Calculated properties

Crystal & System & Theory & Remark & Pt 4f7/2 binding energy (referenced to the Fermi level, calibrated to one measured line) [eV] & Pt 4f7/2 binding energy shift relative to the substrate peak [eV] & Initial-state contribution to the Pt 4f7/2 core-level shift relative to the substrate peak [eV] & ΔBE_final(Pt 4f7/2) vs. substrate peak [eV] \\
\hline
clean Pt(111) & surface Pt atom (bonded to 9 Pt, and to Co of the adsorbate; level with the adsorbate-free surface's top heavy atom) beside the adsorbed product of the step CCTBA → CO* + C11H10Co2O5* (CCTBA dissociates at its Co-C bond), surface concentration Γ = 0.94 nm⁻² & r2SCAN ΔSCF on r2SCAN+rVV10 geometries & its lab check passed, but had no case like this; the program warned about the relaxation's electronic state; the product may have lower forms & 70.98 & -0.08 & -0.24 & 0.16 \\